IrPTe [P213, #198] by r2SCAN → formation energy -0.58 eV/atom
Ni2Mo2ZrB4 [Immm, #71] by r2SCAN → formation energy -0.51 eV/atom
VAg3O4 [P1, #1] by r2SCAN → formation energy -1.21 eV/atom
HfBrCl [P21/m, #11] by r2SCAN+rVV10 → formation energy -1.55 eV/atom
MnCaCl4 [I41/a, #88] by r2SCAN+U → formation energy -2.14 eV/atom
Ac4Te5S [P21/m, #11] by r2SCAN+rVV10 → formation energy -2.00 eV/atom
O [P3121] by r2SCAN+D4 → formation energy 0.51 eV/atom
TlSbS2 [P21/c] by r2SCAN → formation energy -0.41 eV/atom
CsFeC2O6 [R-3, #148] by HSE06 → formation energy -1.64 eV/atom
CrFeO4 [I41md, #109] by r2SCAN+U → formation energy -1.64 eV/atom
ZrCl3 [P-1, #2] by r2SCAN+rVV10 → formation energy -2.08 eV/atom [measured: ZrCl3 (ZrI3 type): formation enthalpy = -710 kJ/mol, or -1.84 eV/atom]
Ca3BiO3Br3 [R3m] by HSEsol → formation energy -2.33 eV/atom
TaSF3 [Immm] by r2SCAN+rVV10 → formation energy -2.68 eV/atom
WCrGaO6 [P321, #150] by r2SCAN+U → formation energy -2.19 eV/atom
RbY2F7 [Fd-3m] by PBE → formation energy -3.85 eV/atom
ZnBa2S3 [Cmc21, #36] by r2SCAN → formation energy -1.91 eV/atom
TcBr3 [R-3c, #167] by r2SCAN+rVV10 → formation energy -0.43 eV/atom
WUN2 [Pnma, #62] by r2SCAN → formation energy -1.08 eV/atom
half-Heusler LiInSn [F-43m] by PBE → formation energy -0.19 eV/atom
Rh3Pa3Sb4 [I-43d, #220] by r2SCAN+rVV10 → formation energy -0.94 eV/atom
half-Heusler SnNiTh by r2SCAN → formation energy -0.73 eV/atom
SmNdO3 [Ibca, #73] by r2SCAN → formation energy -3.67 eV/atom
CoTa3Te [Pmmn, #59] by r2SCAN+rVV10 → formation energy 0.17 eV/atom
Rb2TlLuF6 [P1] by HSE06 → formation energy -3.19 eV/atom